## bilayer of BiTeCl (Te-Bi-Cl from the bottom) on BiTeCl (Cl-Bi-Te from the bottom) in AcB BaC stacking, stacking written from the bottom layer up, anion sites capitalized
HSE06-D3(BJ) on r²SCAN+rVV10 geometries results
remark: not checked against measurements; sensitive to the layer spacing, which this method didn't relax
relative stacking energy, referenced to AcB CbA: 154.41 meV per unit cell

## bilayer of BiTeBr (Te-Bi-Br from the bottom) on BiTeBr (Br-Bi-Te from the bottom) with its upper layer shifted 5/6 of the cell's long diagonal from AcB BaC stacking, sites lettered from the bottom, anions in capitals, AcB CbA is at 1/3
r²SCAN+rVV10 results
remark: not checked against measurements
relative stacking energy, referenced to AcB CbA: 56.27 meV per unit cell
interlayer spacing d (between the facing atomic planes): 3.778 Å

## bilayer of BiTeI (Te-Bi-I from the bottom) on BiTeI (I-Bi-Te from the bottom) in AcB AcB stacking, stacking written from the bottom layer up, anion sites capitalized
rev-vdW-DF2 results
remark: not checked against measurements; sensitive to the choice of valence shells
relative stacking energy, referenced to AcB CbA: -32.56 meV per unit cell
interlayer spacing d (between the facing atomic planes): 2.939 Å